Fe3Ga (#71) (-1% uniaxial strain along [010]) was studied in DFT (LDA), where its DOS near E_F (about ±0.2 eV) equals 1.214 states/eV per atom, its average electron speed at the Fermi level equals 1.765 10⁵ m/s, its spin polarisation of the electronic states near the Fermi level equals 2.18 % and its maximum atom-resolved spin moment equals 1.728 μB. When unstrained Fe3Ga (Fm-3m) is measured, the ordered moment is 1.5 μB (for Fe, 298 K, site A).
Tl2AsBi (#122) was studied in DFT (LDA), where its DOS near E_F (about ±0.2 eV) equals 0.151 states/eV per atom.
VW2CN2 (#5) (at 5 GPa) was studied in DFT-PBEsol, where its DOS near E_F (about ±0.2 eV) equals 0.340 states/eV per atom.
NbMoS3Se (#156) was studied in rev-vdW-DF2, where its DOS near E_F (about ±0.2 eV) equals 0.503 states/eV per atom.
Ba4MgSn (#123) was studied in HISS, where its DOS near E_F (about ±0.2 eV) equals 0.587 states/eV per atom.
ScTiSnN (P-3m1) was studied in r2SCAN-L, where its DOS near E_F (about ±0.2 eV) equals 0.509 states/eV per atom.
In3B2P4Sb (#160) was studied in DFT (LDA), where its DOS near E_F (about ±0.2 eV) equals 0.231 states/eV per atom.
Within SCAN, V6CoPd (#200) is found to have a DOS near E_F (about ±0.2 eV) of 1.258 states/eV per atom.
Within HSE12s, YCuNiB2C (#119) is found to have a DOS near E_F (about ±0.2 eV) of 0.358 states/eV per atom.
Within DFT-PBEsol, Zn2NH (#166) is found to have a DOS near E_F (about ±0.2 eV) of 0.170 states/eV per atom and an average electron speed at the Fermi level of 3.739 10⁵ m/s.
Cu8Ag (I4/mmm) was studied in DFT-PBEsol, where its DOS near E_F (about ±0.2 eV) equals 0.304 states/eV per atom, its G_Hill equals 53.98 GPa, its Hill Young's modulus E_H equals 145.7 GPa, its second-order elastic constant C11 equals 252.0 GPa, its second-order elastic constant C12 equals 91.34 GPa and its second-order elastic constant C13 equals 141.0 GPa.
Within OFR2, Al2Sn2Se3S (#42) (-3% uniaxial strain along [010]) is found to have a DOS near E_F (about ±0.2 eV) of 0.241 states/eV per atom, a strain energy of 2.228 meV per atom and an axial stress under uniaxial loading (tensile positive) of -1.052 GPa.
Within DFT-HSE06, SrCuSn3 (#107) (on the lattice of SrCuGe3) is found to have a DOS near E_F (about ±0.2 eV) of 0.173 states/eV per atom.
Sb2Al3P5 (#119) (at 3 GPa) was studied in DFT-r2SCAN, where its DOS near E_F (about ±0.2 eV) equals 0.143 states/eV per atom.
Within optPBE-vdW, RuPt3 (#139) (on the lattice of RuIr3) is found to have a DOS near E_F (about ±0.2 eV) of 1.313 states/eV per atom and an average electron speed at the Fermi level of 3.668 10⁵ m/s.
Within HISS+SOC, LaNiAl4Ge2 (R-3m) (+1% biaxial strain in the (0001) plane) is found to have a DOS near E_F (about ±0.2 eV) of 0.164 states/eV per atom, a strain energy of 2.479 meV per atom and an average in-plane stress (tensile positive) of 2.007 GPa.
Within HISS, Ti3WNi2 (#123) is found to have a DOS near E_F (about ±0.2 eV) of 0.702 states/eV per atom.
EuMg2Au (#63) was studied in r2SCAN+SOC, where its DOS near E_F (about ±0.2 eV) equals 1.103 states/eV per atom, its maximum atom-resolved spin moment equals 6.503 μB and its max. abs. orbital moment on a single atom equals 0.288 μB.
Within DFT-HSE06, Mo6PtAg (#200) is found to have a DOS near E_F (about ±0.2 eV) of 0.580 states/eV per atom.
FeCo2Zn (#225) was studied in vdW-DF-cx, where its DOS near E_F (about ±0.2 eV) equals 0.720 states/eV per atom, its average electron speed at the Fermi level equals 2.486 10⁵ m/s, its spin polarisation of the electronic states near the Fermi level equals -47.46 % and its maximum atom-resolved spin moment equals 2.575 μB.
ScZn3 (#221) was studied in DFT-PBEsol, where its DOS near E_F (about ±0.2 eV) equals 0.802 states/eV per atom, its average electron speed at the Fermi level equals 4.920 10⁵ m/s, its direction-averaged Drude plasma frequency equals 6.601 eV and its directionally averaged resistivity–mean free path product equals 6.999 10⁻¹⁶ Ω m².
Ti2RuMoN2 (Imm2) was studied in DFT-HSE06, where its DOS near E_F (about ±0.2 eV) equals 0.236 states/eV per atom.
Within DFT-r2SCAN, W4GaGeC2 (#187) (on the lattice of V4GaGeC2) is found to have a DOS near E_F (about ±0.2 eV) of 0.447 states/eV per atom.
Ba2Al4Si3Sn (#115) was studied in revTPSS, where its DOS near E_F (about ±0.2 eV) equals 0.366 states/eV per atom.